First-principles data

crystal  space group  system  method  remark  result
Ni6Pt4Co3Fe  Pm  -  HSE  -  DOS within ~0.4 eV of E_F 0.292 states/eV per atom; near-E_F spin polarization -14.05 %; largest local magnetic moment (spin contribution) 3.353 Bohr magnetons
B2 nickel monoaluminide  Pm-3m  Cu_Al, 1 out of 16  GGA-PBEsol  -  DOS within ~0.4 eV of E_F 0.469 states/eV per atom
CdAs4  P21/c  -  GGA-PBEsol  -  DOS within ~0.4 eV of E_F 0.122 states/eV per atom
Al5Ni4Ti  P4/mmm  Co_Ni (site 2 of 2), 1 out of 16  GGA-PBEsol  -  DOS within ~0.4 eV of E_F 0.539 states/eV per atom
Sn3ZrSe8  P2/m  -  rev-vdW-DF2  -  DOS within ~0.4 eV of E_F 0.294 states/eV per atom
V3Ti5C4  Cm  neutral Vac_Ti (site 4 of 5), simulation box of 36 atoms  HSE  -  DOS within ~0.4 eV of E_F 0.468 states/eV per atom
Al4HfSc  F-43m  neutral V_Hf, simulation box of 48 atoms  AM05  -  DOS within ~0.4 eV of E_F 0.450 states/eV per atom
Al3CoTi2  P63/mmc  -  r²SCAN  -  DOS within ~0.4 eV of E_F 0.614 states/eV per atom; near-E_F spin polarization 6.35 %; largest local magnetic moment (spin contribution) 0.771 Bohr magnetons
BiSc4Sb2  I-42d  neutral V_Bi, simulation box of 28 atoms  HSE  -  DOS within ~0.4 eV of E_F 0.904 states/eV per atom
MoNi7  Amm2  -  r2SCAN+rVV10  -  DOS within ~0.4 eV of E_F 1.368 states/eV per atom
ZrPd12Bi3  P4/mmm  neutral Pd vacancy (site 1 of 5), 32-atom cell  r2SCAN+D3(BJ)-ATM  -  DOS within ~0.4 eV of E_F 0.519 states/eV per atom
RhCo2Ni3Al6  P4/mmm  -  r2SCAN+rVV10  -  DOS within ~0.4 eV of E_F 0.366 states/eV per atom; near-E_F spin polarization 9.92 %; largest local magnetic moment (spin contribution) 0.815 Bohr magnetons
Al5Ni2Lu  Immm  -  GGA-PBEsol  -  DOS within ~0.4 eV of E_F 0.332 states/eV per atom
Al2CuPtTi2  P-6m2  Mn_Ti, 1 out of 16  r²SCAN  doubtful: the cells may be in different spin or electronic states, so their differences needn't come from the stated change  DOS within ~0.4 eV of E_F 0.590 states/eV per atom; near-E_F spin polarization -4.83 %; net spin magnetic moment per cell 3 Bohr magnetons
AlTa2C MAX phase  P63/mmc  Be_Al, doped with 12.5% beryllium  HSE  -  DOS within ~0.4 eV of E_F 0.251 states/eV per atom
Sn3Pd12W  P4/mmm  -  LDA  -  DOS within ~0.4 eV of E_F 0.518 states/eV per atom
D019 InTi3  P63/mmc  Mn_Ti, 1 out of 18  LDA  -  DOS within ~0.4 eV of E_F 1.386 states/eV per atom; near-E_F spin polarization 1.48 %; net spin magnetic moment per cell 1.968 Bohr magnetons; largest local magnetic moment (spin contribution) 2.676 Bohr magnetons
Au3Mg4As  R-3m  Ag_Au (14-fold site), 1 out of 12  HSE  -  DOS within ~0.4 eV of E_F 0.246 states/eV per atom
InMg8  I4/mmm  -  GGA-PBEsol  -  DOS within ~0.4 eV of E_F 0.399 states/eV per atom
NbZrSe2Te2  P2/m  -  rVV10  -  DOS within ~0.4 eV of E_F 0.577 states/eV per atom
Ga6PtSr  P4/mmm  neutral Pt_Ga (5-fold site), simulation box of 32 atoms  GGA-PBEsol  -  DOS within ~0.4 eV of E_F 0.333 states/eV per atom
TaMoN  P4/nmm  Ag substituting for Mo, 25% Ag  LDA  -  DOS within ~0.4 eV of E_F 0.438 states/eV per atom
MgLa2Pd3As4  P-4m2  -  r2SCAN-L  -  DOS within ~0.4 eV of E_F 0.349 states/eV per atom
Ta2Si  I4/mcm  In substituting for Si, 12.5% In  HSE  -  DOS within ~0.4 eV of E_F 0.441 states/eV per atom
Pt3Sn2S3Se7  P3m1  neutral S_Se (site 3 of 7), simulation box of 45 atoms  HSE  -  DOS within ~0.4 eV of E_F 0.069 states/eV per atom
Rh3BaGe2  Imma  -  HSE  -  DOS within ~0.4 eV of E_F 0.310 states/eV per atom
SnRh2Cr  I4/mmm  neutral V_Cr, simulation box of 32 atoms  r²SCAN  doubtful: the average over energy may be far from the value at the Fermi level itself, and can even change the other way  DOS within ~0.4 eV of E_F 0.553 states/eV per atom
Pt2Nb2SeS3Te4  -  freestanding sheet  LDA  -  DOS within ~0.4 eV of E_F 0.485 states/eV per atom; ΔE_mix vs. isostructural 2D NbPtSe2Te2 and 2D NbPtS2Te2 1.408 meV per atom
TiFe2Ir  F-43m  Ag substituting for Ir, 1 in 8  GGA-PBEsol  -  DOS within ~0.4 eV of E_F 0.598 states/eV per atom; near-E_F spin polarization -20.89 %; net spin magnetic moment per cell 37.19 Bohr magnetons; largest local magnetic moment (spin contribution) 2.883 Bohr magnetons
Al3Hf12Mg  P4/mmm  neutral H_i, simulation box of 32 atoms  GGA-PBEsol  -  DOS within ~0.4 eV of E_F 0.748 states/eV per atom
Ti2B3  Cmcm  neutral B_i, simulation box of 50 atoms  HSE  -  DOS within ~0.4 eV of E_F 0.212 states/eV per atom
Pt2S3Te  Pm  -  revTPSS  -  DOS within ~0.4 eV of E_F 0.191 states/eV per atom